DFT results

| Crystal | System | Theory | Work function φ [eV] |
|---|---|---|---|
| Mn$_{3}$Sb | thin (111)-oriented layer, slab thickness of about 9 Å | rMS-RPBEl | 3.9 |
| tetragonal MoGe$_{2}$ (100) surface | 8.2 Å thick film | HSE | 4.8 |